First-principles data

compound & space group & case & method & magnetic moment of V in the lowest-energy state [μB] \\
\hline
Ti2AlN & P6_3/mmc & interstitial vanadium diffusion & RPBE on r2SCAN geometries & 0.85 \\